Calculated properties

formula	symmetry	system	functional	antimony isomer shift referenced to InSb [mm/s]	e²qQ for Sb [mm/s]	V_zz(Sb) [×10²¹ V/m²]	antimony electric field gradient (EFG) asymmetry parameter
VFeSb	P3̄m1	121Sb Mössbauer spectrum	DFT (r2SCAN)	2.42	-0.90	2.06	0.00